Calculated properties

Mg3Ru (space group I4/mmm), (1 0 0) facet, thickness t = 4.1 Å / DFT-r2SCAN / work function φ: 3.2 eV
Nb2RuAl3, (10-10) film, thickness: approx. 13 Å, indexing: ordered cell, substitution: Ti for outermost Al / HISS+SOC / work function φ: 3.9 eV
AgNiO2 (space group C2/m), (100) surface, 10.4 Å film / DFT-PBEsol (remark: doubtful) / work function φ: 5.3 eV
Ti2C, (100) film, about 10 Å thick, with Zr for the outermost Ti / DFT-PBEsol / work function φ: 3.2 eV
Ba2YS3, (010) film, thickness: approx. 13 Å, indexing: ordered cell, substitution: Te for outermost S / DFT-r2SCAN / work function φ: 3.2 eV
SrAu2Al2 (space group I4/mmm), (1 0 0) facet, thickness t = 4.3 Å / r2SCAN+SOC / work function φ: 3.6 eV
ThRh2B2C (space group I4/mmm), (100) surface, 7.7 Å film / DFT-HSE06 / work function φ: 4.1 eV
CaPt2In (space group P6_3/mmc), (10-10) facet, thickness t = 7.9 Å / DFT-r2SCAN / work function φ: 3.6 eV
Ba2Zn2Al (space group C2/m), (0 1 0) facet, thickness t = 7.4 Å / DFT-r2SCAN / work function φ: 1.9 eV
CoAg3Cu2 (space group C2/m), (1 1 0) facet, thickness t = 10.3 Å / r2SCAN+rVV10 / work function φ: 4.3 eV
CoNiCu2 (space group R3m), (11-20) facet, thickness t = 3.7 Å / DFT-HSE06 / work function φ: 4.2 eV
Ti4CrN5 (space group I4/mmm), (0 0 1) facet, thickness t = 10.4 Å / DFT-HSE06 (remark: not the ground state) / work function φ: 2.5 eV